1. MgBi4O8 [P-1], biaxial ε∥ = -1%, (001) plane: PET-OMAD-S+D3(BJ) (machine-learned potential) volume per atom 14.5 Å3/atom
2. Al2NP [Pmc21], at a pressure of 4 GPa: r²SCAN volume per atom 14.3 Å3/atom
3. 2H-YCuO2: WC volume per atom 15.1 Å3/atom
4. Ba4O3F2 [C2/m]: PBEsol volume per atom 22.8 Å3/atom
5. Ti2TaNbCu8 [C2/m]: GAM volume per atom 14.0 Å3/atom
6. Pd3Au [I4/mmm], biaxial ε∥ = -0.75%, (100) plane: PET-OMat-S (machine-learned potential) volume per atom 15.9 Å3/atom
7. In2Ga2AlSb5 [Imm2]: r²SCAN volume per atom 31.4 Å3/atom
8. AuGeAs2 [C2/m], at 5 GPa: PBEsol volume per atom 18.5 Å3/atom
9. MgZn5 [P-6m2]: MACE-MPA-0 (machine-learned potential) volume per atom 16.3 Å3/atom
10. Cr2AlB [P63/mmc], +0.8% uniaxial strain along [11-20]: r²SCAN+rVV10 volume per atom 11.2 Å3/atom
11. Hf3IrAl3Si2 [P-62m]: TPSS volume per atom 16.4 Å3/atom
12. InScO3 [R3c]: PET-MAD-S 1.6 (machine-learned potential) volume per atom 12.2 Å3/atom